Calculated properties

When ruthenium on the zinc site in zinc oxide ZnO (charge 0, spin 2, about Cs symmetry, nucleus: Ru with 4 O at 2.08 to 2.21 Å, part of the defect and with the most spin) is calculated with DFT-HSE06 (remark: transition-metal guests' couplings missed their lab check; the orbital term is left out, and may be large), the ¹⁰¹Ru HFC tensor eigenvalue with the smallest absolute value is 57.9 MHz, the intermediate-magnitude principal value of the ¹⁰¹Ru hyperfine tensor is 81.2 MHz, the largest-magnitude principal value of the ¹⁰¹Ru hyperfine tensor is 91.5 MHz and the core-polarisation contribution to A_iso(Ru-101) is 19.9 MHz.